First-principles data

At the HSE06 level, a substitutional Zr impurity at the W site (next to 1 Ge and 9 Si) in ordered W0.75Mo0.25Ge0.25Si1.75 [Imm2] (1 in every 9 substituted) shows a N(E) within ~0.4 eV of EF of 0.168 states/eV per atom.
According to PBEsol, Ga4FeSr [Pmma] has a N(E) within ~0.4 eV of EF of 0.626 states/eV per atom, a spin polarisation near the Fermi level of -20.13 % and a largest on-site spin moment of 0.544 Bohr magnetons.
At the LDA level, Sn substituting for Te in 1T-NbTe2 [P-3m1] (12.5% Sn) shows a N(E) within ~0.4 eV of EF of 0.657 states/eV per atom.
According to optB88-vdW, InTi2N MAX phase has a N(E) within ~0.4 eV of EF of 0.546 states/eV per atom.
At the r2SCAN+rVV10 level, a substitutional Pb impurity at the In site in In3Pd2Sc3 [P-62m] (1 in every 9 substituted) shows a N(E) within ~0.4 eV of EF of 0.533 states/eV per atom.
At the r2SCAN-L level, a substitutional Se impurity at the S site (site 3 of 8) in WNbS4 [R3m] (1 in every 24 substituted) shows a N(E) within ~0.4 eV of EF of 0.368 states/eV per atom.
At the PBEsol level, a neutral Ga vacancy (site 2 of 3) in BiGa4Au3Sr2 [P-4m2] (30-atom supercell) (remark: doubtful: it relaxed to a cell whose proportions differ from the given one's by over 8%) shows a N(E) within ~0.4 eV of EF of 0.415 states/eV per atom.
At the r2SCAN+SOC level, a substitutional Ti impurity at the Zr site in NbZrHf2N4 [P-6m2] (1 in every 4 substituted) shows a N(E) within ~0.4 eV of EF of 0.343 states/eV per atom.
According to r2SCAN, ReMoS4 [Pc] has a N(E) within ~0.4 eV of EF of 0.464 states/eV per atom.
According to LDA, BaCu4As2 [R-3m] has a N(E) within ~0.4 eV of EF of 0.265 states/eV per atom.
According to HSE06, MoV3Ta2 [R-3m] has a N(E) within ~0.4 eV of EF of 0.452 states/eV per atom.
According to r2SCAN, a neutral Au vacancy in Bi6AuPd [R-3] (32-atom supercell) has a N(E) within ~0.4 eV of EF of 0.492 states/eV per atom.
According to r2SCAN, a substitutional Hf impurity at the Sc site in cubic Laves phase Al2Sc (1 in every 8 substituted) has a N(E) within ~0.4 eV of EF of 0.478 states/eV per atom.
According to BEEF-vdW, Cl substituting for Se in Sc5SeS4 [R-3m] (1 in 4) has a N(E) within ~0.4 eV of EF of 0.577 states/eV per atom.
According to r2SCAN, a substitutional In impurity at the W site in orthorhombic WP (1 in every 16 substituted) has a N(E) within ~0.4 eV of EF of 0.445 states/eV per atom.
According to LDA, a substitutional Zn impurity at the B site (next to 3 As and 1 P) in B4NP2As [Cm] (1 in every 16 substituted) has a N(E) within ~0.4 eV of EF of 0.070 states/eV per atom.
According to HSE12, a neutral vanadium vacancy (site 3 of 6) in V16SiC4 [C2/m] (42-atom supercell) has a N(E) within ~0.4 eV of EF of 0.411 states/eV per atom.
According to r2SCAN, a neutral Zr antisite on the Si site (site 4 of 4) in NbZr3Si4C8 [Pm] (32-atom supercell) (remark: doubtful: the average over energy may be far from the value at the Fermi level itself, and can even change the other way) has a N(E) within ~0.4 eV of EF of 0.201 states/eV per atom.
According to r2SCAN, a neutral O vacancy (next to 2 Fe) in Pb3Fe2TaO9 [P-3m1] (30-atom supercell) has a N(E) within ~0.4 eV of EF of 0.058 states/eV per atom, a spin polarisation near the Fermi level of -38.03 %, a total spin magnetic moment of the cell of 20 Bohr magnetons and a largest on-site spin moment of 4.055 Bohr magnetons.
According to HSE12, a substitutional Zn impurity at the Au site (site 3 of 3) in SnGa3Au4Ca2 [C222] (1 in every 12 substituted) has a N(E) within ~0.4 eV of EF of 0.312 states/eV per atom.
According to LDA, ZrMoO4 [Cmmm] has a N(E) within ~0.4 eV of EF of 0.425 states/eV per atom, a spin polarisation near the Fermi level of 68.48 % and a largest on-site spin moment of 1.538 Bohr magnetons.
According to r2SCAN, Cu2PtY3CdMg2 [Amm2] has a N(E) within ~0.4 eV of EF of 0.796 states/eV per atom and a ΔH_mix relative to Mg3Y3PtCu2 (P-62m) and Cd3Y3PtCu2 (P-62m) of -8.806 meV/atom.
At the mBEEF level, a neutral Hf vacancy in Ni4CoHf [F-43m] (24-atom supercell) shows a N(E) within ~0.4 eV of EF of 0.864 states/eV per atom, a spin polarisation near the Fermi level of -51.53 %, a total spin magnetic moment of the cell of 13.8 Bohr magnetons and a largest on-site spin moment of 2.109 Bohr magnetons.
According to TASK, a substitutional Au impurity at the W site in orthorhombic WP2 (Au doping level: 8.33%) (remark: doubtful: the average over energy may be far from the value at the Fermi level itself, and can even change the other way) has a N(E) within ~0.4 eV of EF of 0.184 states/eV per atom.